Within r²SCAN+rVV10, C19H11Br2NO [P-1] is found to have a ⟨q_Bader⟩(C) of 0.10 e, a ⟨q_Bader⟩(H) of 0.07 e, a ⟨q_Bader⟩(O) of -1.19 e, a ⟨q_Bader⟩(N) of -1.31 e and a ⟨q_Bader⟩(Br) of -0.10 e.
Within r2SCAN, AuAgLa2 [Pmn2_1] is found to have an unscreened Drude ħω_p of 2.52 eV, a lowest of the three principal unscreened plasma energies of 2.31 eV, a lowest plasmon energy of 11.05 eV, a plasmonic figure of merit −ε′/ε″ at 633 nm of 0.60, a solar energy absorption of an opaque layer of 39 % and a daylight transmittance of a 10 nm film of 39 %.